crystal, system, functional, remark, result
Si₂Ge-back-bonded Ge dangling bond near the interface of SiO₂ with strain-free Si₀.₅Ge₀.₅(001), "1.4 Å into the Si0.5Ge0.5 from interface 1, total charge +1, reaction: Ge-H + H in a bond of the channel → bare Ge + H2", HSE, one path at one site in one model; this method missed its lab check, forward barrier 0.78 eV; reverse barrier 0.86 eV; reaction energy (final less initial state) -0.08 eV
a Ge dangling bond (backed by two Si and one Ge) near the interface of SiO2 on relaxed Si0.75Ge0.25(001), "0.9 Å into the Si0.75Ge0.25 from interface 1, total charge 0, reaction: Ge• + HCl → Ge-Cl + H", RPBE, "one path at one site in one model; the released atom ends up bonded, not free; an end point may not be fully relaxed; the climb out of an intermediate well exceeds this barrier; more than one step, with one saddle converged; the path dips below its start; not checked against measurements", forward barrier 0.18 eV
"defect-free O site near the all-amorphous interface of SiO₂ on InGaZnO₄, atomistic model 2", "2.9 Å into the amorphous SiO2 from interface 1, total charge +1, reaction: O-H → H on another O, sought towards the channel's middle", HISS, "one path at one site in one model; only one step of a longer route, starting from an intermediate; not checked against measurements", forward barrier 0.84 eV; reverse barrier 2.09 eV; reaction energy (final less initial state) -1.24 eV
regular Al-O bond near the interface of Al₂O₃ on Si(001), "1.8 Å into the amorphous Al2O3 from interface 1, the upper (001) face of Si against Al2O3, total charge 0, reaction: Al-O + H2O → Al-OH + H-O", HSE, "one path at one site in one model; an end point may not be fully relaxed; more than one step, with one saddle converged; the path dips below its start; not checked against measurements", forward barrier 0.34 eV
missing O atom near the interface of Al-doped HfO₂/SiO₂ on an Si(001) substrate, "0.8 Å into the amorphous SiO2 from interface 2, the first interface of SiO2 with HfO2, total charge 0, reaction: Si-Si + a free H atom → Si• + H-Si, or a bridge of H", HSE, one path at one site in one model; may include a change elsewhere in the stack; not checked against measurements, forward barrier 0.04 eV; reverse barrier 0.95 eV; reaction energy (final less initial state) -0.90 eV
•GeO_3 dangling-bond defect in the near-interface region of a nitrided GeO₂/Ge(001) stack, "5.1 Å into the amorphous GeO2 from interface 1, total charge 0, reaction: Ge• + HF → Ge-F + H", r2SCAN+rVV10, "one path at one site in one model; the released atom ends up bonded, not free; not checked against measurements", forward barrier 1.61 eV; reverse barrier 1.68 eV; reaction energy (final less initial state) -0.07 eV